DFT results

Task: estimate the r²SCAN result for In2AuNa [No. 63].
Answer: shear modulus 22 GPa and Young's modulus 59 GPa

Task: estimate the r²SCAN result for ordered Hf0.5Zr0.5O2 [No. 115].
Answer: shear modulus 63 GPa and Young's modulus 171 GPa

Task: estimate the r²SCAN result for MnCrB3 [No. 63].
Answer: shear modulus 202 GPa and Young's modulus 470 GPa

Q: What does r²SCAN give for Zr2CoNi [Amm2]?
A: The shear modulus is 32 GPa and the Young's modulus is 88 GPa.

Task: estimate the r²SCAN result for MnFe6Co [R-3m].
Answer: shear modulus 91 GPa and Young's modulus 231 GPa

Q: What does r²SCAN give for AgGaTe2 [I-42d]?
A: The shear modulus is 18 GPa and the Young's modulus is 47 GPa.

Q: What does r²SCAN give for BeMgSe2 [No. 33]?
A: The shear modulus is 29 GPa and the Young's modulus is 76 GPa.

Q: What does r²SCAN+U give for Ti5Sr4Si4O22 [No. 12]?
A: The shear modulus is 64 GPa and the Young's modulus is 166 GPa.

Q: What does r²SCAN+rVV10 give for PtSbI [No. 131]?
A: The shear modulus is 18 GPa and the Young's modulus is 47 GPa.

Q: What does r²SCAN give for MnNbP [No. 62]?
A: The shear modulus is 119 GPa and the Young's modulus is 294 GPa.

Task: estimate the r²SCAN result for Sc4AgCd3 [P4/mmm].
Answer: shear modulus 35 GPa and Young's modulus 91 GPa

Task: estimate the r²SCAN+rVV10 result for Tl2PdAs [No. 160].
Answer: shear modulus 11 GPa and Young's modulus 31 GPa